Formula & Theory & Result \\
\hline
F on a 4-fold site with a neighboring Ga atom in Y$_2$O$_3$ for Δμ(O) = −3 eV & VASP (PBEsol, Makov-Payne) & first-electron relaxation energy 1.35 eV; optical depth of the first trapped electron 2.06 eV; effective electron correlation energy U -0.463 eV \\
N–Ge pair in ZrO$_2$ with N on a 3-fold site for Δμ(O) = −2 eV & HSE & first-electron relaxation energy 1.53 eV; optical depth of the first trapped electron 2.51 eV; effective electron correlation energy U -0.164 eV \\
three-coordinated O vacancy next to the La dopant in the polar phase of HfO$_2$ (Δμ(O) = −4 eV) & HSE & first-electron relaxation energy 1.15 eV; optical depth of the first trapped electron 3.27 eV; E$_B$ 1.70 eV \\